DFT results

Cu2CdHfSe4 (space group #121)
functional: r2SCAN
magnetic moment: 0.00 μB per atom

Mg(HSO4)2 (space group P21/c)
functional: r2SCAN
optical dielectric constant calculated with r2SCAN: 2.29

Li2Mg2HfO5 (space group #12)
functional: r2SCAN
magnetic moment: 0.00 μB per atom

NiBe3 (space group #194)
functional: r2SCAN
shear modulus of elasticity: 55 GPa
tensile modulus: 149 GPa

NaFe2OsO6 (space group R3)
functional: r2SCAN+rVV10
ρ: 6.58 g/cm3
energy above the convex hull of competing phases: 74 meV/atom
crystal binding energy relative to isolated atoms: 5.20 eV atom⁻¹

alumina trihydrate (space group #161)
functional: r2SCAN+D4
formation energy: -1.89 eV atom⁻¹
lab value: Al(OH)3 (gibbsite, P21/c): formation enthalpy -1288.7 kJ/mol (298 K)

Zn3MnO4 (space group #160)
functional: r2SCAN+U+rVV10
calculated smallest direct band-gap energy Eg,dir: 0.59 eV

MgPt3S4 (space group #223), treated as non-magnetic
functional: r2SCAN
formation energy: -0.66 eV atom⁻¹